DFT results

DFT-r2SCAN run on Ag2HgSCl2 (space group Cmc2_1) finished: r2SCAN gap without the coupling = 1.63 eV
r2SCAN+U run on MgAlVO4 (space group Imma) finished: formation energy = -2.99 eV per atom